Simulation summary

compound & case & theory & remark & quadrupole coupling C_Q of ¹⁷O [MHz] & field-gradient asymmetry η \\
\hline
amorphous InGaZnO4 & O atom (bonded to 2 In, 1 Ga and 1 Zn; 2.79 Å from the defect) at an O vacancy holding one H (charge +1; as H on metal; the missing O was bonded to 2 Ga and 1 Zn; nearest metals Ga at 1.8 Å, Zn at 2.0 Å, Ga at 2.8 Å, Zn at 3.2 Å and In at 3.3 Å) & r2SCAN & such values missed their lab check; a learned potential made the glass & 2.41 & 0.42 \\